DFT results

[r²SCAN] MgSnN2 [I-42d]: cell volume per atom = 13.9 A^3/atom
[PBEsol] Cs2Pd3Si3 [P-62m, no. 189]: cell volume per atom = 27.5 A^3/atom
[r²SCAN+U] LiFe2NbO6 [R-3, no. 148]: cell volume per atom = 11.4 A^3/atom
[r²SCAN+rVV10] CaCuSi [P-6m2, no. 187]: cell volume per atom = 19.8 A^3/atom